First-principles data

Mg2C3 (space group Pnnm), Re substituting for Mg, 4.17% Re; DFT (PBEsol); calculated energy gap between occupied and unoccupied states 0.038 eV
TaRu2In (space group P4/mmm), Ge substituting for In, 1 in 8; HISS (remark: doubtful: the moment doesn't fit the electron count, so bands are partly filled on this k-mesh); calculated energy gap between occupied and unoccupied states 0.000 eV; net spin magnetization integrated over the cell 1.5 μB; highest spin magnetic moment among all atomic sites 0.172 μB
trigonal SnSb4Se7 (space group P-3m1), As_Se (site 4 of 4), 1 of 28 replaced; HSE06 hybrid DFT; calculated energy gap between occupied and unoccupied states 0.000 eV
hexagonal GaInO3 (space group P63/mmc), Na_In, 1 of 6 replaced; HSE06 hybrid DFT (remark: doubtful: the step to a band edge, which was taken from another method's bands, may not hold here); calculated energy gap between occupied and unoccupied states 0.000 eV
trigonal Zn2TlCsSb2 (space group P-3m1), Zn_Sb[0], 24 atoms per supercell; DD-r2SCANH (remark: doubtful: the moment doesn't fit the electron count, so bands are partly filled on this k-mesh); calculated energy gap between occupied and unoccupied states 0.000 eV; net spin magnetization integrated over the cell 0.500 μB; highest spin magnetic moment among all atomic sites 0.040 μB
monoclinic strontium molybdate(VI) (space group C2/c), Zr_Mo, 1 of 4 replaced; DD-RSH-CAM; calculated energy gap between occupied and unoccupied states 4.251 eV; net spin magnetization integrated over the cell 2 μB; highest spin magnetic moment among all atomic sites 0.758 μB
Pb6CdTe7 (space group I4/mmm), neutral Pb vacancy (site 3 of 3), 28-atom cell; DD-PBE0; calculated energy gap between occupied and unoccupied states 0.000 eV
tetragonal BiCu2LaO2Se2 (space group P4mm), As_Se (site 2 of 2), 1 of 8 replaced; B1WC; calculated energy gap between occupied and unoccupied states 0.000 eV; highest spin magnetic moment among all atomic sites 0.122 μB
rhombohedral SnSb2Te4 (space group R-3m), Pt_Sb, 1 of 8 replaced; DFT (PBEsol); calculated energy gap between occupied and unoccupied states 0.000 eV
tetragonal distrontium stannate (space group P42/ncm), vanadium substituting for Sn, 1 of 4 replaced; PBEsol+U; calculated energy gap between occupied and unoccupied states 2.182 eV
tetragonal AlGaRh2Fe2Ti2 (space group P-4m2), Ta_Ti (site 2 of 2), 1 of 8 replaced; DFT (PBEsol); calculated energy gap between occupied and unoccupied states 0.000 eV
orthorhombic GaIn3As2Sb2 (space group Amm2), Al_In (site 2 of 2), 1 of 12 replaced; HSE06 hybrid DFT; calculated energy gap between occupied and unoccupied states 0.048 eV